At the r2SCAN level, CaBi₂RuO₈ [P2/m] shows a bulk over shear modulus of 2.10, a longitudinal sound speed of 5.57 km/s, a transverse sound speed of 3.01 km/s, a mean sound speed of 3.36 km/s, a Debye temperature of 421 K and a minimum lattice thermal conductivity of 1.1 W/(m K). At the r2SCAN level, Nb2Pt3 [Immm] (remark: metallic, and in good metals electrons carry most of the heat) shows a bulk over shear modulus of 2.31, a longitudinal sound speed of 4.99 km/s, a transverse sound speed of 2.61 km/s, a mean sound speed of 2.92 km/s, a Debye temperature of 345 K and a minimum lattice thermal conductivity of 0.89 W/(m K). According to r2SCAN, Co₄NiIn₅ [P4/mmm] (remark: metallic, and in good metals electrons carry most of the heat) has a bulk over shear modulus of 1.85, a longitudinal sound speed of 4.55 km/s, a transverse sound speed of 2.55 km/s, a mean sound speed of 2.84 km/s, a Debye temperature of 341 K and a minimum lattice thermal conductivity of 0.88 W/(m K). At the r2SCAN level, MoNiIr [P2₁/m] (remark: metallic, and in good metals electrons carry most of the heat) shows a bulk over shear modulus of 2.46, a longitudinal sound speed of 5.64 km/s, a transverse sound speed of 2.90 km/s, a mean sound speed of 3.24 km/s, a Debye temperature of 407 K and a minimum lattice thermal conductivity of 1.1 W/(m K). At the r2SCAN level, Y7Pd3 [P63mc] (remark: metallic, and in good metals electrons carry most of the heat) shows a bulk over shear modulus of 3.06, a longitudinal sound speed of 3.80 km/s, a transverse sound speed of 1.81 km/s, a mean sound speed of 2.04 km/s, a Debye temperature of 202 K and a minimum lattice thermal conductivity of 0.46 W/(m K). At the r2SCAN level, Ag₃Mg₂PtO₆ [C2/m] (remark: metallic, and in good metals electrons carry most of the heat) shows a bulk over shear modulus of 3.32, a longitudinal sound speed of 4.95 km/s, a transverse sound speed of 2.29 km/s, a mean sound speed of 2.58 km/s, a Debye temperature of 331 K and a minimum lattice thermal conductivity of 0.99 W/(m K). According to r2SCAN, Ba₂CuO₂F [R3̄m] has a bulk over shear modulus of 3.54, a longitudinal sound speed of 3.69 km/s, a transverse sound speed of 1.67 km/s, a mean sound speed of 1.88 km/s, a Debye temperature of 202 K and a minimum lattice thermal conductivity of 0.51 W/(m K). At the r2SCAN level, ErCo₄B₄ [P4₂/nmc] (remark: metallic, and in good metals electrons carry most of the heat) shows a bulk over shear modulus of 2.03, a longitudinal sound speed of 6.77 km/s, a transverse sound speed of 3.69 km/s, a mean sound speed of 4.11 km/s, a Debye temperature of 579 K and a minimum lattice thermal conductivity of 1.8 W/(m K).